GGA-PBEsol predicts that A15 RuCr3 has a shear modulus of 113 GPa and a Young's modulus of 301 GPa. r2SCAN+rVV10 gives Ba4Hf3S10 (space group I4/mmm) a shear modulus of 39 GPa and a Young's modulus of 99 GPa. r²SCAN gives orthorhombic Rh7W (space group Cmmm, no. 65) a shear modulus of 160 GPa and a Young's modulus of 404 GPa. r²SCAN gives hexagonal Y3GeN2 (space group P6_3/mmc, no. 194) a shear modulus of 82 GPa and a Young's modulus of 202 GPa. r2SCAN+U predicts that rhombohedral MnGeB2O6 (space group R-3, no. 148) has a shear modulus of 86 GPa and a Young's modulus of 220 GPa. r²SCAN predicts that orthorhombic CaNaAsO4 (space group Pnma, no. 62) has a shear modulus of 36 GPa and a Young's modulus of 92 GPa. r2SCAN+D4 gives TiTaSe4 (space group P2/m) a shear modulus of 26 GPa and a Young's modulus of 64 GPa. r2SCAN+U predicts that trigonal V5Ba5O14 (space group P-3m1, no. 164) has a shear modulus of 41 GPa and a Young's modulus of 108 GPa. r²SCAN gives tetragonal Sc2SiTe (space group I4_1/amd, no. 141) a shear modulus of 44 GPa and a Young's modulus of 109 GPa. r2SCAN+rVV10 gives orthorhombic Y2Te2S (space group Fddd, no. 70) a shear modulus of 26 GPa and a Young's modulus of 64 GPa. r2SCAN+rVV10 gives monoclinic Sn2Li2Se3 (space group P2_1/c, no. 14) a shear modulus of 12 GPa and a Young's modulus of 31 GPa. r2SCAN+rVV10 gives RbNa8Hg4 (space group I4/mmm) a shear modulus of 7 GPa and a Young's modulus of 18 GPa. r²SCAN gives tetragonal ordered W0.625Mo0.375 (space group P4/mmm, no. 123) a shear modulus of 150 GPa and a Young's modulus of 386 GPa. r2SCAN+rVV10 gives Cd3Zn2TeSe4 (space group Imm2) a shear modulus of 19 GPa and a Young's modulus of 51 GPa. r²SCAN gives orthorhombic Cu2PdTi (space group Pmmn, no. 59) a shear modulus of 54 GPa and a Young's modulus of 147 GPa. r²SCAN predicts that Mg4HgS5 (space group I4/m) has a shear modulus of 46 GPa and a Young's modulus of 116 GPa.